compound, symmetry, system, functional, remark, result, observed
β-gallium(III) nitride, -, "F_N, 1 in 16", OFR2, -, calculated width of the largest electronic gap close to EF 1.114 eV; calculated HOMO-LUMO gap 1.114 eV, "undoped GaN (zincblende, F-43m): band gap 3.3 eV (0 K, direct)"
La3MnGaSe7, P63, "Te substituting for Se (site 2 of 3), 1 in 28", r2SCAN+rVV10, not the ground state, total magnetic moment per cell 20 Bohr magnetons; maximum local spin moment 4.471 Bohr magnetons, -
(11-20) Co4 Rh3 surface, "R-3m, no. 166", 6.5 Å film, r2SCAN meta-GGA, -, average nearest-neighbor distance 2.439 Å; separation of the film's two opposite outermost atomic planes 5.155 Å; minimum interatomic distance 2.318 Å, -
(010) Mg1 Pb4 S4 Se1 surface, "C2/m, no. 12", 8.2 Å film, DFT (PBEsol), -, specific surface energy 0.37 J m-2, -
SrGe2, R-3m, "neutral Ge vacancy (site 1 of 2), 24-atom cell, Ge-rich", SG4, doubtful, energy of formation 1.99 eV, -
ZrTi3Mo4Ge4, Pm, -, PET-OMat-S (machine-learned potential), -, Voigt–Reuss–Hill shear modulus 91.56 GPa; Young's modulus (Voigt–Reuss–Hill average) 232.5 GPa; highest Γ-point phonon frequency of the simulation cell 318.1 cm^-1; formation energy referenced to the Pnma phases of ZrMoGe and TiMoGe 8.265 meV per atom; Poisson's ratio νH in the Hill approximation 0.270; longitudinal sound speed in the polycrystalline material 6.154 km s⁻¹, -
Hf1 Se10 Sn4, "P-3m1, no. 164", "I_Se (site 3 of 5), 1 in 30", r2SCAN+D3(BJ), doubtful, calculated width of the largest electronic gap close to EF 0.306 eV, -
(110) ordered Ta2W0.5Mo2.5 surface, "P4/mmm, no. 123", 4.5 Å film, r2SCAN+SOC, -, calculated energy band gap 0.00 eV, -